| Formula | Space group | Case | Theory | Result |
|---|---|---|---|---|
| Mo₃Rh | #194 | in the Ru₃Rh lattice | r2SCAN | electronic density of states near the Fermi level (within about 0.2 eV) 1.126 states/eV per atom |
| Cd₄ZnSeTe₄ | #119 | -2.25% biaxial strain in (001), no Poisson relaxation | HSE06 | calculated bandgap energy 1.57 eV |
| Ca2MgGa3 | R-3m | - | PBEsol | bulk modulus B 48 GPa |
| PbRuTeO₆ | #149 | -2% biaxial strain parallel to (0001) | SevenNet-0 (machine-learned potential) | E(ε) − E(0) 5.728 meV/atom; average in-plane stress (tensile positive) -3.096 GPa |
| AlSiTe | #166 | - | TASK | me* 0.41 m0 |
| Ga₄BP₅ | #119 | - | AM05 | me* 0.35 m0 |
| Cu3SeS | R3 | - | MACE-MPA-0 (machine-learned potential) | cell volume per atom 16.5 Å³ per atom |
| HOF | #19 | - | r2SCAN+D3(BJ) | calculated bandgap energy 4.28 eV |
| thallium indium disulfide-II | - | - | PET-OMAD-S (machine-learned potential) | mean κ_lat (T = 300 K) 1.317 W/m·K; κL (⊥ c, 300 K) 1.425 W/m·K; phonon thermal conductivity along the c-axis at 300 K 1.103 W/m·K; average lattice thermal conductivity of the isotopically pure crystal at 300 K 1.319 W/m·K |
| TaW2S2Se4 | P3m1 | - | LDA | calculated bandgap energy 0.00 eV |
| In₂Al₂PAs₃ | #115 | - | r2SCAN | crystallographic density Dx 4.501 g/cm³; average nearest-neighbor distance 2.500 Å; unit-cell parameter a 4.125 Å; c lattice constant 11.69 Å; average As-site bond length (4 nearest neighbors) 2.523 Å |
| Mg₂AgInTe₄ | #121 | - | PET-MAD-S 1.6+D3(BJ) (machine-learned potential) | shear modulus (VRH average) 11.23 GPa; E_VRH 30.77 GPa; C11 47.47 GPa; C12 36.49 GPa; C13 35.09 GPa; C33 46.40 GPa |